With transition-state theory on HSE06-D3(BJ)//r²SCAN+rVV10, we obtain for the reaction [C6H6N]* + GaCl3 → Cl* + [C6H6N]GaCl2 at a full inhibitor layer of aniline (bound by aniline + OH* → C6H6N* + H2O; 4.2 per nm²) on amorphous HfO2 with 6.7 OH per nm² (1.19 nm² cell, gas at 10 Pa) (remark: not checked against measurements; from a constrained structure, not a true saddle; in the adsorbed product the ligand only bridges to the surface; one patch of a glass that a learned potential made; the top may be a constrained point on the way into the layer; with estimated vibrations) a log10 of the net turnover frequency in s⁻¹ at 150 °C, neglecting competing reactions of -0.2, a log10 of the net turnover frequency in s⁻¹ at 250 °C, neglecting competing reactions of -0.4 and a log10 of the net turnover frequency in s⁻¹ at 350 °C, neglecting competing reactions of -0.5.
Calculations on MoCl5 adsorbed on a full inhibitor layer of imidazole (bound by imidazole → C3H3N2* + ½ H2; 6.1 per nm²) on clean (110) facet of W (1.48 nm² cell) with r²SCAN+rVV10 (remark: the adsorbed precursor is ionized, so this holds only at about one per cell) yield a closest Cl···H contact, Cl of the molecule to H of an inhibitor of 2.39 Å, a height of the precursor Mo atom above the topmost heavy atom of the undisturbed layer of 2.8 Å and a net Bader charge on the adsorbed molecule of -1.09 e.
With transition-state theory on rev-vdW-DF2//r²SCAN+rVV10, we obtain for the reaction WCl5 → WCl4* + Cl* at a full inhibitor layer of bis(dimethylamino)dimethylsilane (bound by SiMe2(NMe2)2 → SiC4H12N* + C2H6N*; 1.1 per nm²) on clean TiN(100) surface (1.78 nm² cell, gas at 10 Pa) (remark: not checked against measurements; a higher saddle may lie on the way; its electronic state is in doubt; no saddle was found; the product can fall back, so it assumes a further step that takes 1 s; the products lie above the transition state; with estimated vibrations) a log10 of the net turnover frequency in s⁻¹ at 250 °C, neglecting competing reactions of -8.0, a log10 of the net turnover frequency in s⁻¹ at 400 °C, neglecting competing reactions of -6.2 and a log10 of the net turnover frequency in s⁻¹ at 550 °C, neglecting competing reactions of -5.3.
With transition-state theory on r²SCAN+rVV10, we obtain for the reaction Mo(PhEt)(PhEt·H)* + H2 → MoH(PhEt)(PhEt·H)* + H* (with that H on an atom that held the fragment, and then MoC16H22 leaves to the gas) on amorphous SiO2 with 4.1 OH per nm² after the reaction O-H* + Mo(PhEt)2 → O-Mo(PhEt)(PhEt·H)* (1.45 nm² cell, gas at 10 Pa) (remark: not checked against measurements; a lower path may exist; an approximate top, which may be no true saddle; an upper limit; one patch of a glass that a learned potential made; the precursor's own reaction is doubtful; the saddle covers only part of the step; the slab has a lower form) a log10 of the net turnover frequency in s⁻¹ at 150 °C, neglecting competing reactions of -8.3, a log10 of the net turnover frequency in s⁻¹ at 250 °C, neglecting competing reactions of -6.1, a log10 of the net turnover frequency in s⁻¹ at 350 °C, neglecting competing reactions of -4.6 and a log10 of the net turnover frequency in s⁻¹ at 450 °C, neglecting competing reactions of -3.5.
With transition-state theory on r²SCAN+rVV10, we obtain for the reaction Ru(tmm)(CO)3 → Ru(tmm)(CO)2* + CO* (Ru(tmm)(CO)3 = tricarbonyl(trimethylenemethane)ruthenium) at a full inhibitor layer of butyl(dimethylamino)dimethylsilane (bound by SiMe2(nBu)(NMe2) → SiC8H20N* + ½ H2; 1.9 per nm²) on clean (0001) facet of Ru (1.57 nm² cell, gas at 10 Pa) (remark: not checked against measurements; from a constrained structure, not a true saddle; the inhibitors move aside, over an unknown barrier; the rate leaves out the wait in a deeper state, so may be far too fast; the top may be a constrained point on the way into the layer; with estimated vibrations) a log10 of the net turnover frequency in s⁻¹ at 150 °C, neglecting competing reactions of -2.2, a log10 of the net turnover frequency in s⁻¹ at 250 °C, neglecting competing reactions of -2.1 and a log10 of the net turnover frequency in s⁻¹ at 350 °C, neglecting competing reactions of -2.0.